DFT results

| crystal | space group | method | reflectivity at 450 nm [%] | reflectivity at 550 nm [%] | reflectivity at 633 nm [%] | reflectivity at 650 nm [%] |
|---|---|---|---|---|---|---|
| CaGa3Ge | Cm | DFT (r2SCAN) | 60 | 62 | 60 | 60 |
| HfZrTiNb | P4mm | DFT (r2SCAN) | 53 | 58 | 60 | 60 |
| SrAg3Au2 | P6/mmm | DFT (r2SCAN) | 64 | 76 | 72 | 71 |
| C | R-3m | r2SCAN+rVV10 | 23 | 23 | 24 | 24 |
| Au5As | P4/mmm | DFT (r2SCAN) | 54 | 69 | 76 | 78 |
| Ca3Pt3Zn | Cmcm | DFT (r2SCAN) | 38 | 44 | 50 | 50 |
| LiLa2Al3 | R-3m | DFT (r2SCAN) | 63 | 65 | 62 | 61 |
| ordered YGa1.5Al0.5 | Cm | DFT (r2SCAN) | 55 | 52 | 49 | 50 |
| LaAlSi | P-6m2 | DFT (r2SCAN) | 41 | 42 | 52 | 55 |
| Ba3ZnIn | Cmcm | r2SCAN+rVV10 | 59 | 61 | 59 | 61 |
| TaCrSi | P-62m | DFT (r2SCAN) | 60 | 56 | 57 | 57 |
| SrAu3Al2 | Cmcm | DFT (r2SCAN) | 51 | 55 | 53 | 54 |